Calculated properties

At the r2SCAN+rVV10 level, an unsupported (101) nanosheet comprising 8 cationic layers of orthorhombic Pca21-Hf0.5Zr0.5O2 (polar axis c, Hf and Zr in alternate planes, at -1.5% biaxial strain, with 1 × (OH⁻ added on the positive face and H⁺ added on the negative face) per 36 Å² cell) (remark: not checked against measurements) shows a mean bond length of O bound to 2 cations (at the polarization's positive face) of 2.01 Å, a mean Bader charge of O bound to 2 cations (at the polarization's positive face) of -1.27 e, a mean bond length of O bound to 3 cations (at the polarization's positive face) of 2.18 Å, a mean Bader charge of O bound to 3 cations (at the polarization's positive face) of -1.33 e, a mean bond length of OH bound to 2 cations (at the polarization's positive face) of 2.21 Å and a mean Bader charge of OH bound to 2 cations (at the polarization's positive face) of -0.70 e.
At the r2SCAN-D4//ωB97X-D3(BJ) level, the gas-phase DI channel e⁻ + RhH(CO)2 → 2e⁻ + Rh(CO)2⁺ + H (remark: not checked against measurements; a ground state's spin is unsure) shows a thermochemical threshold energy at 0 K of 10.87 eV.
According to HSE06, the V_Ga defect in GaInO4Zn (space group P2/m) (Ga and Zn ordered in rows, charge 0, spin 1/2, about C1 symmetry, nucleus: In with 6 O at 2.13 to 2.22 Å, 4.74 Å from the atom with the most spin) (remark: the state is in doubt) has a net spin on the atom (in its Voronoi cell) of 0.000 electrons.
At the r2SCAN on r2SCAN+rVV10 geometries level, a surface O atom (bonded to H and Al, and to Si of the adsorbate; donating 2 H bonds to O; 0.3 Å above the adsorbate-free surface's top heavy atom) beside intact adsorbed SiH2Cl2 on hydroxyl-terminated α-Al2O3(0001) at a bridging OH coverage of 15.3 nm⁻² (coverage 0.73 × 10¹⁴ cm⁻²) (remark: a bond of the surface opens) shows a Bader charge of O (ground state) of -1.55 e and a Bader charge of O (with the core hole, counting its charge) of -0.96 e.
At the harmonic transition-state theory on optB88-vdW//rev-vdW-DF2 level, the elementary step SiHBr* + * → SiBr* + H* on TaSi2(10-12) with Si termination (remark: the same calculation in rev-vdW-DF2 missed its lab check on barriers; the surface itself rearranges) shows a log10 of the forward rate constant in s⁻¹ (200 °C) of 11.4, a log10 of the forward rate constant in s⁻¹ (300 °C) of 11.7 and a log10 of the forward rate constant in s⁻¹ (400 °C) of 11.9.
At the PBEsol on r2SCAN+rVV10 geometries level, Sn-substituted perovskite CaTiO3 (4 Sn on Ti sites per 8 formula units) (stress-free P1 structure, one SQS configuration, axes of the pseudocubic cell with a ≤ b ≤ c) (remark: not checked against measurements) shows a mean Born effective charge of Ca along a of 2.40 e, a mean Born effective charge of Ca along b of 2.47 e, a mean Born effective charge of Ca along c of 2.46 e, a mean Born effective charge of Ti along a of 6.09 e, a mean Born effective charge of Ti along b of 5.80 e and a mean Born effective charge of Ti along c of 5.84 e.
According to r2SCAN + T-matrix and Boltzmann transport, the Br_Ge defect in zinc-blende GeSi (ordered structure, +1 charge state, electron-phonon scattering neglected) (remark: this method missed its lab check on dopants that give free carriers; rough, as its electronic state depends on the k-points; the real, disordered material conducts heat much less well; rough, as an atom is too loosely held to be harmonic) has a lattice thermal conductivity at 300 K (1e17 defects/cm³) of 125 W/(m K), a lattice thermal conductivity at 300 K (1e18 defects/cm³) of 113 W/(m K), a lattice thermal conductivity at 300 K (1e19 defects/cm³) of 77.5 W/(m K), a lattice thermal conductivity at 300 K (1e20 defects/cm³) of 33.6 W/(m K) and a lattice thermal conductivity at 300 K (1e21 defects/cm³) of 11.5 W/(m K).
According to r2SCAN+rVV10, a single Ir adatom on Ir(111) with Mg in a quarter of its top layer (remark: the added element's arrangement is assumed) has a distance to the nearest Ir atom (at its lowest site) of 2.45 Å, a height above the clean surface's outermost atom (at its lowest site) of 1.41 Å, a Bader charge (at its lowest site) of -0.30 e and a magnitude of its Hirshfeld spin moment (at its lowest site) of 0.72 μB.
According to PBE0-D3(BJ), the gas-phase reaction GaCl2(NiPr2) → GaHCl2 + iPrN=CMe2 (remark: not checked against measurements) has a reaction enthalpy at 298 K of 110.6 kJ/mol and a reaction entropy at 298 K and 1 bar of 194 J/(mol K).
At the RPBE//rev-vdW-DF2 level, detachment of C6H6 from surface-bound Ru(C6H6), with both C6H6 and Ru staying adsorbed, on Ru(0001) (remark: this method puts whole depositions too far uphill) shows a reaction energy (each species adsorbed separately) of 0.34 eV.
At the transition-state theory on r2SCAN+rVV10 level, the reaction Hf-O + CH3OH → Hf-OCH3 + H-O of one molecule with one Hf-O bond in amorphous phase of HfO2 (one representative bond of length 2.17 Å between the attacked Hf (bound to 7 O) and the departing O (bound to 4 Hf, at 101°, 106° and 130° to the bond)) (remark: not checked against measurements; a learned potential made the glass; other bonds change too; may be several orders of magnitude too high; the search is unsure in glasses with a metal; the attacked bond doesn't fully break; a higher saddle may lie on the way; no tunnelling or back reaction) shows a log10 of the rate constant in s⁻¹ (once the molecule is beside the bond, 25 °C) of -3.1 and a log10 of the rate per bond in s⁻¹ (in equilibrium with the gas at 1 bar, 25 °C) of -53.6.
According to rev-vdW-DF2, the reaction C2H2* → 2 CH* on Si-terminated hexagonal MoSi2(10-11) (remark: a much lower path may exist) has a C-C distance in the transition state (breaking bond) of 2.22 Å, a magnitude of the transition state's imaginary frequency (rigid slab) of 315 cm-1, a net Bader charge on the adsorbate in the transition state of -2.14 e and a zero-point correction to the forward barrier of -0.11 eV.
At the transition-state theory with Eckart tunneling on CCSD(T)//ωB97X-D3(BJ) level, the gas-phase oxidative-addition pathway from IrCl(CO)2 + NH3 to IrH(NH2)Cl(CO)2 (remark: the same calculation in ωB97M-V missed its lab check on rates; may be far slower at low pressure; the pair may be trapped as a complex; its basis overbinds saddles with such heavy atoms, so the barrier is probably too low) shows a log10 of the rate constant in cm³ molecule⁻¹ s⁻¹ (100 °C, high-pressure limit) of -15.9, a log10 of the rate constant in cm³ molecule⁻¹ s⁻¹ (200 °C, high-pressure limit) of -15.5, a log10 of the rate constant in cm³ molecule⁻¹ s⁻¹ (300 °C, high-pressure limit) of -15.2 and a log10 of the rate constant in cm³ molecule⁻¹ s⁻¹ (400 °C, high-pressure limit) of -14.9.
At the RPBE on rescaled rev-vdW-DF2 geometries level, atomic fluorine occupying a subsurface interstice of aluminum/rhodium-terminated RhAl(110) (1.3 × 10¹⁴ F atoms/cm², most stable position in the 2.15–4.3 Å depth range) (remark: the same calculation in rev-vdW-DF2 missed its lab check on pure metals; reference state: has an imaginary mode, so a lower structure may lie near) shows an energy relative to F on the surface of 4.73 eV.
According to harmonic transition-state theory on r2SCAN+rVV10//rev-vdW-DF2, dissociation of adsorbed TiBr2 into adsorbed TiBr and an adsorbed Br atom on Al-terminated γ-TiAl(110) (remark: the same calculation in rev-vdW-DF2 missed its lab check on barriers; the energy of spin polarization is rev-vdW-DF2's; the slab's lower magnetic state isn't used) has a log10 of the forward rate constant in s⁻¹ (200 °C) of 2.2, a log10 of the forward rate constant in s⁻¹ (300 °C) of 3.9, a log10 of the forward rate constant in s⁻¹ (400 °C) of 5.2 and a log10 of the backward rate constant in s⁻¹ (300 °C, per site at unit coverages) of 11.2.
According to a collision-limit estimate on r2SCAN-D4//PBE0-D3(BJ), the gas-phase reaction Zn(CF3)Cl → ZnCl + CF3 (remark: not checked against measurements) has a log10 of an upper bound on the high-pressure rate constant in s⁻¹ (200 °C) of -12.1, a log10 of an upper bound on the high-pressure rate constant in s⁻¹ (300 °C) of -6.8 and a log10 of an upper bound on the high-pressure rate constant in s⁻¹ (400 °C) of -3.1.
At the r2SCAN-D4/SMD//B3LYP-D4 with 12 explicit outer waters level, the aqueous equilibrium [RuF3(H2O)3] ⇌ [RuF3(OH)(H2O)2]⁻ + H⁺ (remark: the same calculation in ωB97M-V/SMD missed its lab check; the method's mean absolute error on like measurements is 2.6 log units) shows a pKa at 25 °C of 4.6.
At the r2SCAN+rVV10 level, a single N2 molecule on freestanding monolayer h-BN with a pore formed by removing one N atom and its three neighbors and replacing the 6 edge atoms with O (at the penetration transition state) shows a harmonic wavenumber of the guest with the sheet held still (highest mode) of 2488 cm-1, a harmonic wavenumber of the guest with the sheet held still (2nd highest mode) of 258 cm-1, a harmonic wavenumber of the guest with the sheet held still (3rd highest mode) of 252 cm-1, a harmonic wavenumber of the guest with the sheet held still (4th highest mode) of 245 cm-1, a harmonic wavenumber of the guest with the sheet held still (5th highest mode) of 238 cm-1 and an imaginary wavenumber along the path with the sheet held still of 112 cm-1.
According to optB88-vdW//rev-vdW-DF2, the surface reaction Ti(NH)I_ads → Ti(NH)_ads + I_ads on TiN(100), N/Ti termination (remark: the same calculation in rev-vdW-DF2 missed its lab check; the top lies below the separated reactants or products) has an activation barrier from the adsorbed reactant of 1.23 eV.
According to PBE0-D3(BJ)//ωB97X-D3(BJ), the gas-phase dissociative electron attachment e⁻ + MoCl3(OtBu) → MoCl2(OtBu)⁻ + Cl (remark: not checked against measurements) has a thermochemical threshold energy at 0 K of 1.87 eV.
At the LDA level, Mn at the Σ3(111)[1-10] coherent twin boundary in fcc Rh (taking the place of rhodium atoms, 5.33 solute atoms per square nanometre) shows a magnetic moment of the Mn solute of 2.62 μB.
According to r2SCAN+rVV10, HCl-dosed SiO2 (0001) surface (α-quartz, initially 9.7 geminal Si-OH per nm²) after adsorption of 5.6 HCl per nm² (simulation cell with a 1.44 nm² cross-section parallel to the surface) has a number of broken back bonds in the cell of 0.0.
According to rev-vdW-DF2, the RuCp2/Mo(110) adsorption system with no coadsorbates (molecularly adsorbed at 0.89 per nm²) (remark: the same calculation in r2SCAN+rVV10 missed its lab check; partly dissociated, with a bond stretched by over 18%) has an adsorption energy (negative if bound) of -3.59 eV.
At the rev-vdW-DF2//r2SCAN+rVV10 level, Si2H6 adsorbed on the hydroxylated (110) surface of rutile SnO2 carrying 4.7 terminal and 4.7 bridging OH per nm² (molecularly adsorbed at 0.78 per nm²) (remark: not checked against measurements; depends on the slab's thickness; at best metastable, as a reacted form is lower in r2SCAN+rVV10) shows an adsorption energy (negative if bound) of -0.34 eV.